DFT results

C₁₂H₁₂O₇ (P-1)
functional: r²SCAN+rVV10 shifted to the HSE06 gap
index of refraction at 589 nm for light polarized 37° from the c-axis: 1.51
refractive index at 589 nm in a direction 33° from the b axis: 1.85
n (λ = 589 nm, E at 46° to a): 1.96

Ba₂MgPt₃Sn₄ (P-4m2)
functional: r²SCAN
volume-normalized absorption cross section of a small nanosphere in water (400–700 nm): 26 μm²/μm³
volume-normalized absorption cross section of a small nanosphere in water (700–1350 nm): 7.2 μm²/μm³

Ba2TaNbO6 (Fm-3m)
functional: r²SCAN
shortest Ta–O distance: 2.03 Å
shortest Nb–O distance: 2.07 Å
shortest Ba–O distance: 2.90 Å

Na₂Hf₂SnTe₆ (C2/m)
functional: r²SCAN+rVV10
energy above the hull (EAH): 13 meV/atom
E_coh: 4.00 eV/atom
theoretical density: 6.19 g/cc
formation energy per atom including spin-orbit coupling: -0.892 eV/atom

MgSnSi₄O₁₀ (P4/ncc)
functional: r²SCAN
principal EFG component Vzz at the Si site: -2.44 ×10²¹ V/m²
silicon electric field gradient (EFG) asymmetry parameter: 0.03

Y₂Au₆Si₃ (P-62m)
functional: r²SCAN
principal EFG component Vzz at the Y site: 4.00 ×10²¹ V/m²
yttrium electric field gradient (EFG) asymmetry parameter: 0.00
principal EFG component Vzz at the Si site: 1.42 ×10²¹ V/m²
silicon electric field gradient (EFG) asymmetry parameter: 0.04

UO₂(C₂O₄)·3H₂O (P2₁/c)
functional: r²SCAN+rVV10
electron occupation of the 6d subshell per uranium atom: 1.7
VBM-referenced center of mass of the occupied U 6d partial DOS: -3.51 eV
electron occupation of the 5f subshell per uranium atom: 2.6
VBM-referenced center of mass of the occupied U 5f partial DOS: -1.69 eV
electron occupation of the 1s subshell per hydrogen atom: 0.4
VBM-referenced center of mass of the occupied H 1s partial DOS: -6.58 eV

trichromium dicarbide (Cmcm)
functional: r²SCAN
maximum spin moment within an atomic sphere: 1.16 μ_B

Ce₂N₂Se (P-3m1)
functional: r²SCAN
average QTAIM charge of Ce: 2.01 e
average QTAIM charge of N: -1.46 e
average QTAIM charge of Se: -1.11 e

C₁₃H₁₄FNO₇S (P2₁)
functional: r²SCAN+rVV10 shifted to the HSE06 gap
long-wavelength index of refraction: 1.74
electronic part of the relative permittivity (εel): 3.04
refractive index at a wavelength of 589 nm: 1.78
optical birefringence (λ → ∞): 0.324
birefringence at 589 nm: 0.366
Abbe no.: 24

La₂MgIr₂Al (Ibam)
functional: r²SCAN
compression modulus: 81 GPa

Rb₂NaVS₄ (Fddd)
functional: r²SCAN+rVV10
mh* (∥ b): 2.2 m0
effective hole mass parallel to a: 2.8 m0
mh* along c: 26 m0

CaMgHgCl₆ (P-31c)
functional: r²SCAN+rVV10
volume: 25 Å³ per atom

BaYMn₂O₅ (P4/mmm)
functional: r²SCAN+U
compression modulus: 137 GPa

CoSnSb (F-43m)
functional: r²SCAN
G: 27.0 GPa
modulus of elasticity in tension: 74.6 GPa
Poisson's ratio: 0.38
theoretical density: 8.40 g/cc
bulk modulus (K): 105 GPa
universal anisotropy index A^U: 2.0

Ba₂HgSbP (P2₁/m)
functional: r²SCAN+rVV10
mh* (∥ b): 0.075 m0
hole mass 8° off the ab-plane normal: 0.53 m0
effective hole mass along a direction 8° from the a axis: 0.99 m0